formula; space group; case; expt.; functional; remark; result
La3In3Ga; P-1; -; -; HSE12s; -; DOS within ~0.4 eV of EF 0.703 states/eV per atom
ordered Sc3Mg0.5Zn0.5O; Fm-3m; -; -; MS0; -; cell volume per atom 17.5 Å³ per atom
LuCu2Si2(100); I4/mmm; thickness t = 7.7 Å; bulk LuCu2Si2 (I4/mmm): band gap 0 eV (a metal, no gap); HSE06; -; calculated band gap 0.00 eV
RuPdGeSi; Pmn2_1; -; -; rev-vdW-DF2; doubtful: it includes the strain energy of another functional's geometry; ΔHf -0.47 eV/atom